Computed values

With DFT-r2SCAN, we obtain for A15 SnNb₃ (remark: doubtful: the average over energy may be far from the value at the Fermi level itself, and can even change the other way) a DOS within ~0.4 eV of E_F of 1.105 states/eV per atom.
With DFT (LDA), we obtain for an In substitutional on Ge (In_{Ge}) (next to 6 S) in GeSSe [P-3m1, no. 164] (1 of 8 replaced) (remark: doubtful) a DOS within ~0.4 eV of E_F of 0.305 states/eV per atom.